Computed values

DFT (PBEsol) run on tetragonal Ca₂AgGa₆Sn [P4̄m2], neutral tin antisite on the gallium site (site 3 of 4), 30-atom supercell, referenced to the pure elements finished: formation energy = 0.67 eV
DFT (r2SCAN) run on monoclinic Mg₂Cd₃Zn₃S₈ [Pm], neutral fluorine in an interstitial position, simulation box of 32 atoms finished: maximum displacement of a host atom from its unrelaxed position = 0.365 Å
MGGAC run on cubic Mg₄Bi₃ [I4̄3d], neutral magnesium antisite on the bismuth site, simulation box of 28 atoms finished: average DOS within approximately ±0.4 eV of the Fermi level = 0.282 states/eV per atom
DFT (PBEsol) run on monoclinic K₂MgZrSeS₃ [Pm] finished: effective mass of electrons = 0.57 m0
rev-vdW-DF2 run on MgGeN2 [I-42d], (110) surface, 10.0 Å film (remark: doubtful: it includes the strain energy of another functional's geometry) finished: γ_surf = 1.97 J/m^2
DFT (r2SCAN) run on AgCd2AlTe4 [I-42m] finished: length of lattice vector a = 6.471 Å, c = 12.59 Å
DFT-LDA run on Mg3ZnO4 [Pm] (remark: doubtful: it includes the strain energy of another functional's geometry) finished: formation energy from the elements = -2.65 eV per atom
DFT-LDA run on monoclinic GeS₂ [Pc], tin atom occupying a germanium lattice site (site 1 of 6), substituted fraction x = 1/12 finished: calculated width of the largest electronic gap close to EF = 2.104 eV, calculated occupied-unoccupied gap = 2.104 eV; vs experimental value: undoped GeS2 (phase not stated): band gap 3.4 eV
rev-vdW-DF2 run on monoclinic GeSSe [P2₁/c] finished: average volume per atom = 25.9 Å³/atom
PET-OMAD-S (machine-learned potential) run on rhombohedral Cd₄ZnSTe₄ [R3m] (remark: without LO-TO splitting) finished: highest Γ-point phonon frequency = 269 cm-1
DFT (r2SCAN) run on monoclinic CsC₂N₅ [C2/c], boron atom occupying a carbon lattice site (2-fold site), substituted fraction x = 1/8 finished: M_tot per cell = 1 μB, max. atomic spin moment ms = 0.368 μB
MS0 run on triclinic Si₇C₄Ge₃ [P1] finished: average DOS within approximately ±0.4 eV of the Fermi level = 0.077 states/eV per atom
DFT-LDA run on tetragonal AgCu₇ [I4/mmm] finished: average DOS within approximately ±0.2 eV of the Fermi level = 0.298 states/eV per atom
hybrid DFT (HSE06) run on tetragonal BaAg₃In₄ [P4/mmm], rubidium atom occupying a barium lattice site, substituted fraction x = 1/4 finished: substitutional energy = 1.65 eV
DFT (r2SCAN) run on monoclinic Pt₃Pd₄Au [C2/m], neutral palladium vacancy defect (next to 3 Au, 4 Pd and 5 Pt), simulation box of 32 atoms finished: mean outward NN displacement Δr around the defect = -0.051 Å, maximum displacement of a host atom from its unrelaxed position = 0.086 Å
DFT (r2SCAN) run on hexagonal Sc₃RuRh₂Ga₃ [P6̄2m] finished: formation energy from the elements = -0.83 eV per atom
TASK run on BiSeI [P21/m], sheet, 1 layer finished: ionization energy = 6.41 eV; vs experimental value: BiSeI (Pnma): ionisation energy 6.3 eV (approximate; BiOI contamination observed on sample surface)
DFT (PBEsol) run on orthorhombic La₄As₂TeS [Imma], (110) face, 12.2 Å thick finished: E_vac − EF = 2.92 eV
PET-OMat-S (machine-learned potential) run on triclinic WSe₆ICl₆ [P1̄], neutral chlorine antisite on the selenium site (site 3 of 3), 28-atom supercell, referenced to the pure elements (remark: doubtful: it includes the strain energy of another functional's geometry) finished: formation energy = -0.07 eV
DFT (r2SCAN) run on rhombohedral FeCoPtNi [R3m], (112̄0) face, 3.9 Å thick finished: magnetic moment = 1.57 Bohr magnetons per atom
hybrid DFT (HSE06) run on covellite CuS [P6₃/mmc], neutral copper vacancy defect (3-fold site), supercell size: 36 atoms, chemical potential limit: S-rich (remark: doubtful: it includes the strain energy of another functional's geometry) finished: formation energy = 0.93 eV
hybrid DFT (HSE06) run on cubic WGa₄ [Im3̄m] finished: calculated occupied-unoccupied gap = 0.079 eV
DFT-LDA run on tetragonal Rb₂AgAuH₆ [I4/mmm], neutral rubidium vacancy defect, 40-atom supercell, referenced to the pure elements (remark: doubtful: it includes the strain energy of another functional's geometry) finished: formation energy = 3.51 eV
hybrid DFT (HSE06) run on monoclinic InGa₃P₂As₂ [Cm] finished: calculated band gap = 1.49 eV